Simulation summary

We ran HSE12s+SOC on BaCu4As2 [Cmmm] and found that its density of electronic states g(E) within roughly 0.2 eV on either side of the Fermi level is 0.280 states/eV per atom. We ran r2SCAN-L on NiSiP2 [P-4m2] and found that its density of electronic states g(E) within roughly 0.2 eV on either side of the Fermi level is 0.411 states/eV per atom and its avg. Fermi velocity vF is 4.863 10⁵ m/s.